Computed values

Task: estimate the MACE-MPA-0 (machine-learned potential) result for Al₃Co₄Si₄ [I4̄3m, no. 217] (remark: without LO-TO splitting).
Answer: top zone-centre optical mode 543 cm-1

Q: What does DFT (PBEsol) give for AgSn₂ [I4/mcm, no. 140] (remark: without LO-TO splitting)?
A: The top zone-centre optical mode is 165 cm-1.